Calculated properties

| Compound | Space group | Case | Method | Remark | Isotropic HFCC of ⁸⁹Y [MHz] | A_dip(⁸⁹Y) (A∥ = A_iso + 2A_dip) [MHz] |
|---|---|---|---|---|---|---|
| bixbyite Y2O3 | - | zinc-for-yttrium substitution, charge +2, spin 3/2, on the Y site with 6 O at a mean 2.28 Å, about C3 symmetry, nucleus: Y with 6 O at 2.20 to 2.39 Å, 2.39 Å from the atom with the most spin, mean of 3 alike | HSE06 | a lower, rearranged state exists; the ground state is unsure; the isotropic part lacks core polarization | 2.27 | -0.38 |
| ordered Hf0.5Zr0.5O2 | Pc, #7 | yttrium-magnesium pair (Y_{Hf}–Mg_{Hf}), polar orthorhombic phase, Hf and Zr in alternate (001) planes, charge 0, spin 1/2, about C1 symmetry, nucleus: Y with 7 O at 2.14 to 3.00 Å, part of the defect, 4.48 Å from the atom with the most spin | HSE06 | a lower, rearranged state exists; the isotropic part lacks core polarization | 0.06 | -0.10 |
| monoclinic HfO2 | P21/c | Y on Hf's site next to interstitial Li, charge +1, spin 1/2, about C1 symmetry, nucleus: Y with 7 O at 2.16 to 2.35 Å, part of the defect, 2.28 Å from the atom with the most spin | HSE06 | a lower, rearranged state exists; the isotropic part lacks core polarization | 3.75 | -0.29 |
| HfSiO4 | I41/amd | P on Si's site next to Y on Hf's site, charge +1, spin 1/2, about Cs symmetry, nucleus: Y with 8 O at 2.19 to 2.48 Å, part of the defect, 2.48 Å from the atom with the most spin | HSE06 | the isotropic part lacks core polarization | 2.53 | 0.04 |
| hexagonal GeO2 | - | yttrium-aluminum pair (Y_{Ge}–Al_{Ge}), charge -1, spin 1/2, about C1 symmetry, nucleus: Y with 4 O at 2.07 to 2.22 Å, part of the defect, 2.22 Å from the atom with the most spin | DD-PBE0 on HSE06 geometries | the isotropic part lacks core polarization | 8.35 | -1.46 |
| corundum (Al2O3) | - | yttrium-carbon pair (Y_{Al}–C_{Al}), charge +2, spin 1/2, about C1 symmetry, nucleus: Y with 6 O at 2.02 to 2.38 Å, part of the defect, 4.23 Å from the atom with the most spin | DD-PBE0 on HSE06 geometries | the isotropic part lacks core polarization | -2.38 | -0.56 |
| AlN | - | zirconium-yttrium pair (Zr_{Al}–Y_{Al}), charge 0, spin 1/2, about Cs symmetry, nucleus: Y with 5 N at 2.16 to 2.93 Å, part of the defect, 3.15 Å from the atom with the most spin | PBEsol on HSE06 geometries | hardly checked against measurements for such a metal; the isotropic part lacks core polarization | 0.50 | -2.50 |
| anatase (TiO2) | - | yttrium-yttrium pair (Y_{Ti}–Y_{Ti}), charge -1, spin 1/2, about C1 symmetry, nucleus: Y with 6 O at 2.09 to 2.37 Å, part of the defect, 2.37 Å from the atom with the most spin | PBEsol on HSE06 geometries | the isotropic part lacks core polarization | 3.69 | -0.35 |